First-principles data

compound & space group & case & functional & A(⁷Li) principal value (smallest in magnitude) [MHz] & A(⁷Li) principal value (middle in magnitude) [MHz] & largest-magnitude principal value of the ⁷Li hyperfine tensor [MHz] \\
\hline
β-Ga2O3 & C2/m & Li on Ga's site next to Li on Ga's site, charge -1, spin 1/2, on the Ga site with 4 O at a mean 1.84 Å and the Ga site with 4 O at a mean 1.84 Å, about C2 symmetry, nucleus: Li with 4 O at 1.87 to 2.10 Å, part of the defect, 1.91 Å from the atom with the most spin, mean of 2 alike & DFT-HSE06 & 1.71 & -3.70 & -4.75 \\